Computed values

Within PBEsol, tetragonal Fe-Co-Pt-Ni compound Fe2Co2PtNi [P4mm, no. 99] (+3.6% biaxial strain in the (001) plane, other dimensions held) (remark: doubtful: the k-mesh, or the interpolation on it, may be too coarse) is found to have a DOS within ~0.2 eV of E_F of 0.776 states/eV per atom and a spin polarisation near the Fermi level of -58.35 %.